| crystal | space group | case | theory | result |
|---|---|---|---|---|
| GaCrO3 | C2/m | - | HSE | net magnetization 0.00 Bohr magnetons per atom |
| Zr2VAl3 | R-3m | - | r2SCAN, harmonic | r2SCAN-calculated lowest optical vibrational frequency at Γ (minus sign for imaginary modes) 161 cm⁻¹; highest Γ-point phonon frequency without LO-TO splitting (r2SCAN) 464 cm⁻¹; DFT (r2SCAN) frequency of the lowest-lying period-doubling lattice mode (imaginary taken as negative) 120 cm⁻¹; largest imaginary phonon frequency (r2SCAN, given as negative, 0 if none) 0 cm⁻¹; highest phonon frequency calculated with r2SCAN 464 cm⁻¹; mean vibrational frequency from the r²SCAN functional 227 cm⁻¹ |
| RbLiO | Pnma | - | r²SCAN | computed minimum vertical gap between the valence and conduction bands 3.05 eV |
| PdAgBi | P6_3/mmc | - | r2SCAN+rVV10 | net magnetization 0.00 Bohr magnetons per atom |
| Hf2TaW3 | R-3m | (10-11) facet | r²SCAN | surface energy γ 3.10 J/m^2 |
| MnCoNiSi | F-43m | - | r²SCAN | bulk modulus K 193 GPa |
| Ba16PtW7O40 | Cm | - | HSE | formation enthalpy -2.59 eV atom⁻¹ |
| ThGa3 | P6_3/mmc | (10-10) facet | r²SCAN | electron work function 3.02 eV |